First-principles data

Crystal, Symmetry, Case, expt., Method, Remark, Result
Ag1 Zr8, I4/mmm, -, -, r2SCAN meta-GGA, -, ε2 at 0.5 eV excluding the intraband (Drude) term 99; ε2 at 0.75 eV excluding the intraband (Drude) term 68; ε2 at 1 eV excluding the intraband (Drude) term 46; ε2 at 1.25 eV excluding the intraband (Drude) term 30; ε2 at 1.5 eV excluding the intraband (Drude) term 22; ε2 at 2 eV excluding the intraband (Drude) term 16
Li1 Pa1 S4 V1, Imma, -, -, r2SCAN meta-GGA, -, nearest-neighbour bond length d(Li–S) 2.44 angstrom; nearest-neighbour bond length d(V–S) 2.51 angstrom; nearest-neighbour bond length d(Pa–S) 2.60 angstrom
Ag1 Ba1 F6 Y1, P-31c, -, -, r2SCAN meta-GGA, -, Bader volume averaged over Ag sites 20.8 Å^3; Bader volume averaged over Ba sites 27.0 Å^3; Bader volume averaged over Y sites 12.3 Å^3; Bader volume averaged over F sites 18.2 Å^3
B1 Ca1 K1 O3, P6_3/mmc, -, -, r2SCAN shifted to the HSE06 gap, -, static refractive index n(0) 1.63; high-frequency dielectric constant ε∞ 2.67; n(589 nm) 1.65; long-wavelength birefringence 0.021; Δn(589 nm) 0.022; Abbe number 62
As1 O12 Pu3 Rb2, P-1, -, -, r2SCAN+U, -, magnitude of e²qQ/h at the As site 66.6 MHz; As NQR frequency ν_NQR (highest line) 33.4 MHz
ilmenite zinc metastannate, -, Mössbauer signal from 119Sn nuclei, -, r2SCAN meta-GGA, -, chemical isomer shift of tin relative to SnO2 or CaSnO3 0.24 mm/s; ΔEQ(Sn) -0.40 mm/s; main component Vzz of the EFG tensor at Sn 4.83 ×10²¹ V/m²; Sn quadrupolar asymmetry parameter ηQ 0.00
CaCu5-type lanthanum pentanickel, -, -, "band gap = 0 eV (Haucke compound, a metal, no gap)", r2SCAN meta-GGA, -, calculated band gap 0.00 eV
Ca2 N1 Sr1, R-3m, -, -, r2SCAN+rVV10, -, volume-normalized absorption cross section of a small nanosphere in water (400–700 nm) 39 μm²/μm³; volume-normalized absorption cross section of a small nanosphere in water (700–1350 nm) 10 μm²/μm³
DyCo2Ge2, I4/mmm, -, -, r2SCAN meta-GGA, -, bulk resistivity times mean free path along the axis where the product is largest 19.3 ×10⁻¹⁶ Ω m²
Ca1 Cu1 Ga6, P4/mmm, -, -, r2SCAN meta-GGA, -, bulk elastic modulus 72 GPa
pyrochlore mercury pyroantimonate, -, -, -, r2SCAN meta-GGA, -, average Hg Bader charge 1.14 e; average Sb Bader charge 3.15 e; average O Bader charge -1.22 e
Y2O2(CN2) (yttrium oxycyanamide), P-3m1, -, -, r2SCAN meta-GGA, -, electron density-of-states effective mass 0.84 m_0; effective DOS Nc (T = 300 K) 1.9e+19 cm^-3; energy offset of the second conduction band from the first 1.19 eV; hole effective mass 3.1 m_0; hole DOS effective mass 8.6 m_0; Nv at 300 K 6.3e+20 cm^-3
La2Au5Al8Si2, Cmmm, -, -, r2SCAN meta-GGA, -, shortest Si–Si distance 2.45 angstrom; nearest-neighbour bond length d(Au–Si) 2.49 angstrom; nearest-neighbour bond length d(Au–Al) 2.59 angstrom; nearest-neighbour bond length d(La–Si) 3.21 angstrom
Cu1 Pd1 Sr1, Imma, -, -, r2SCAN meta-GGA, -, volume-normalized absorption cross section of a small nanosphere in water (400–700 nm) 23 μm²/μm³; volume-normalized absorption cross section of a small nanosphere in water (700–1350 nm) 5.4 μm²/μm³
Si2 Tc2 Th1, I4/mmm, -, -, r2SCAN meta-GGA, -, nearest-neighbour bond length d(Tc–Si) 2.42 angstrom; nearest-neighbour bond length d(Th–Tc) 3.24 angstrom
Pd8PtBi2, Immm, -, -, r2SCAN meta-GGA, -, unscreened Drude plasma frequency ħω_p 3.59 eV; minimum Drude plasma frequency over polarization directions 3.31 eV; −Re(ε)/Im(ε) at a wavelength of 633 nm 0.54; αs (opaque sample) 32 %; luminous transmittance T_lum for a 10 nm thin film 22 %; spectral extent of optical hyperbolicity 0.00 eV
Ce1 Se2 Th1, I4_1/amd, -, -, r2SCAN+rVV10, -, nearest-neighbour bond length d(Th–Se) 2.97 angstrom; nearest-neighbour bond length d(Ce–Se) 2.98 angstrom
C1 Hf1 Ti1 Zn1, R3m, -, -, r2SCAN meta-GGA, -, bulk resistivity times mean free path along the axis where the product is largest 23.6 ×10⁻¹⁶ Ω m²
Dy2CuGe4O12, P-1, -, -, r2SCAN meta-GGA, -, elastic stiffness constant C11 135 GPa; elastic stiffness constant C12 75.8 GPa; elastic stiffness constant C13 86.1 GPa; elastic stiffness constant C22 177 GPa; elastic stiffness constant C23 84.9 GPa; elastic stiffness constant C33 200 GPa
K1 O8, P1, -, -, r2SCAN shifted to the HSE06 gap, -, refractive index at 589 nm in a direction 20° from the a axis 0.01; RI at 589 nm (48° from the c axis) 1.07; refractive index at 589 nm for light polarized at 42° to b 1.63
C6H4Cl5NSTe2, P-1, -, -, r2SCAN+rVV10, -, hull distance 222 meV per atom; E_coh 4.16 eV atom⁻¹; density 2.76 g/cm^3; heat of formation with spin-orbit effects included -0.211 eV atom⁻¹
Mg2 Pd2 Sc1 Zn2, C2/m, -, -, r2SCAN meta-GGA, "metallic, and in good metals electrons carry most of the heat", Pugh's ratio B/G 3.01; speed of sound (longitudinal) 4.48 km/s; shear-wave speed cs 2.15 km/s; mean sound velocity vm 2.41 km/s; characteristic Debye temperature Θ 282 K; minimum lattice thermal conductivity 0.75 W m⁻¹ K⁻¹
C2 O1 Ti6, P4_2/mnm, -, -, r2SCAN meta-GGA, -, main component Vzz of the EFG tensor at C 0.53 ×10²¹ V/m²; C quadrupolar asymmetry parameter ηQ 0.32; main component Vzz of the EFG tensor at O -0.19 ×10²¹ V/m²; O quadrupolar asymmetry parameter ηQ 0.20; magnitude of e²qQ/h at the O site 0.115 MHz; O NQR frequency ν_NQR (highest line) 0.034 MHz
Al1 Ru5 Ti4, P4/mmm, -, -, r2SCAN meta-GGA, -, E_f -0.85 eV atom⁻¹